DFT results

When TlCr₃Se₅ (C2/m) is calculated with DFT (r2SCAN), the bipolar splitting is 0.00 eV.
We ran r2SCAN+rVV10 on alpha-gadolinium sesquisulfide and found that its magnetic moment is 0.0 μB per atom.
We ran r2SCAN+rVV10 on KNi₂Te₂ (I4/mmm) and found that its density is 5.83 g/cm³, its energy above competing phases is 35 meV/atom, its cohesive energy is 3.61 eV/atom and its states at Fermi level is 0.33 per eV per atom.
We ran DFT (r2SCAN) on BaReO₃ (P6₃/mmc) and found that its largest atomic moment is 1.15 μB and its magnetisation is 0.00 T.